DFT results

compound; symmetry; system; functional; electron work function [eV]
LaRu2As2 (001) surface; I4/mmm; outermost layer half a plane of La, subsurface As; r2SCAN; 2.19
molybdenum iron boride (100) surface; P4/mbm; outermost layer Fe, subsurface B; r2SCAN; 4.21